Simulation summary

With r²SCAN+rVV10, we obtain for a (110)-oriented surface of intermetallic V₄CrMn in P4/mmm, tetragonal (t_film = 4.1 Å) a specific surface energy of 3.4 J m-2.
With MACE-MPA-0 (machine-learned potential), we obtain for a (100)-oriented surface of intermetallic SrMgAg₅ in I4̄m2, tetragonal (t_film = 10.8 Å) a specific surface energy of 0.7 J m-2.